sapphire (Al2O3), defect pair of a Si-for-Al substitution and the Al vacancy, charge 0, spin 1, about C1 symmetry, nucleus: O with 3 Al at 1.87 to 1.94 Å, with the most spin, mean of 2 alike by HSE -> ¹⁷O isotropic hyperfine coupling constant -25.8 MHz, anisotropic ¹⁷O hyperfine coupling constant b (A∥ = a + 2b) -61.2 MHz, ¹⁷O nuclear quadrupole coupling e²Qq/h -13.1 MHz, η 0.22, Voronoi spin population of the atom 0.788 electrons, integrated s spin density inside the atomic PAW sphere 0.012 electrons